When an O vacancy with added Cl near the interface of SiO2 on the polar faces of GaN (0.7 Å into the amorphous SiO2 from interface 1, the Ga face, (0001), of GaN against SiO2) is calculated with TASK (remark: one site in one model; a metastable level in HSE06; the same calculation in HSE06 missed its lab check), the defect transition level (+1/0) above E_V of GaN is 2.62 eV.

When a gallium vacancy near the interface of HfO2 with the (0001) surface of GaN (6.1 Å into GaN from interface 1, Ga-polarity (0001) face of GaN touching HfO2, 4 bonds to N) is calculated with DFT (r2SCAN) (remark: one site in one model; the same calculation in HSE06 missed its lab check), the defect transition level (0/-1) above E_V of GaN is 0.93 eV.